First-principles data

formula & space group & case & theory & remark & result \\
\hline
CdCr3Mn4O12 & R-3, rhombohedral & - & PBE+U & - & average volume per atom 10.5 Å3/atom \\
HfMo3N4 & P4/mmm & - & SevenNet-l3i5 (machine-learned potential) & - & lowest zone-center optical phonon frequency (negative if imaginary) -333.8 cm⁻¹ \\
YScIn2N4 & Cm, monoclinic & -2% biaxial strain in the (100) plane & PET-MAD-S 1.6 (machine-learned potential) & - & average volume per atom 12.4 Å3/atom \\
Fe4Zr4Ge7 & Fmmm & - & DFT-PBE & - & total magnetic moment per atom 0.15 μ_B/atom \\
SbVSe4 & P-6m2, hexagonal & - & SCAN & doubtful: it includes the strain energy of another functional's geometry & formation energy from the elements -0.27 eV atom⁻¹ \\
ordered Ca0.5Ba0.5SnO3 & P4/mmm, tetragonal & - & DFT-PBE & - & bulk modulus 140 GPa \\
ordered CdS0.75Te0.25 & P3m1, trigonal & - & DFT-PBEsol & - & bulk modulus 54 GPa \\
CdTaVO6 & P-1, triclinic & - & PET-MAD-S 1.6 (machine-learned potential) & - & average volume per atom 12.5 Å3/atom \\
Sr2TiSnO6 & I4/m, tetragonal & +0.5% biaxial strain in the (001) plane & DFT-PBEsol & - & strain energy 0.463 meV atom⁻¹; mean in-plane normal stress in the tension-positive convention 1.439 GPa \\
HfNiGeSi & Pm, monoclinic & - & DFT-PBEsol & - & average volume per atom 15.3 Å3/atom \\
2H β-gallium selenide & - & +2.4% biaxial strain in the (0001) plane, other dimensions held & CHGNet 0.3.0+D3(BJ) (machine-learned potential) & - & strain energy 7.988 meV atom⁻¹; mean in-plane normal stress in the tension-positive convention 1.894 GPa \\
HgCdSeTe & R3m & - & DFT-PBEsol & - & electronic density of states near the Fermi level (within about 0.2 eV) 0.492 states/eV per atom; average Fermi velocity 5.377 10⁵ m/s \\